[r2SCAN+rVV10] C12H11BrN2O (P-1): energy separation between the two highest valence bands = 0.11 eV
[r2SCAN] Ba4In6O13 (Iba2): energy separation between the two highest valence bands = 0.51 eV
[r2SCAN] Cu₂BeSnS₄ (I4̄2m): energy separation between the two highest valence bands = 0.00 eV
[r2SCAN+rVV10] CsLiCu₂Cl₄ (I222): energy separation between the two highest valence bands = 0.75 eV
[r2SCAN] YAg₂ScSe₄ (P2/m): energy separation between the two highest valence bands = 0.03 eV
[r2SCAN] Ra₃Sc₄O₉ (R3̄m): energy separation between the two highest valence bands = 0.00 eV
[r2SCAN] PrOF (R-3m): energy separation between the two highest valence bands = 0.48 eV
[r2SCAN+rVV10] C₈H₅ClO₃ (P2₁/c): energy separation between the two highest valence bands = 0.00 eV
[r2SCAN] CaBi₂HfO₆ (R3): energy separation between the two highest valence bands = 0.02 eV
[r2SCAN+rVV10] K3La2DyTe6 (C2/m): energy separation between the two highest valence bands = 0.00 eV
[r2SCAN] RaHf(PO₄)₂ (C2/m): energy separation between the two highest valence bands = 0.00 eV
[r2SCAN+rVV10] BiSbO₃ (R3̄): energy separation between the two highest valence bands = 0.54 eV
[r2SCAN] AgSb₃S₅ (C2/m): energy separation between the two highest valence bands = 0.18 eV
[r2SCAN] M-type LuTaO4 (C2/c): energy separation between the two highest valence bands = 0.17 eV
[r2SCAN+rVV10] Tl₂ZnSnBr₆ (R3̄): energy separation between the two highest valence bands = 0.98 eV
[r2SCAN+rVV10] KGeBr₃ (P2₁/m): energy separation between the two highest valence bands = 0.00 eV
[r2SCAN] Re₃HS₄ (C2/m): energy separation between the two highest valence bands = 0.04 eV
[r2SCAN] NaPdGaO₄ (Imma): energy separation between the two highest valence bands = 0.09 eV
[r2SCAN+rVV10] SrLa2Se4 (Cmcm): energy separation between the two highest valence bands = 0.12 eV
[r2SCAN] Tl₂P₂S₆ (Immm): energy separation between the two highest valence bands = 0.16 eV
[r2SCAN] SrLaMgTaO₆ (F4̄3m): energy separation between the two highest valence bands = 0.00 eV
[r2SCAN] Bi₂(AsO₅)(OH) (Cm): energy separation between the two highest valence bands = 0.15 eV
[r2SCAN] Zr(AsO4)F (C2/m): energy separation between the two highest valence bands = 0.03 eV
[r2SCAN+rVV10] C16H24N6O8 (P-1): energy separation between the two highest valence bands = 0.04 eV